| Crystal | Symmetry | Theory | Density of states within about 0.4 eV of the Fermi level [states/eV per atom] |
|---|---|---|---|
| UWN4 | P4/mmm | r²SCAN | 0.324 |
| Ti₂AlC MAX phase | P6₃/mmc, hexagonal | HISS | 0.257 |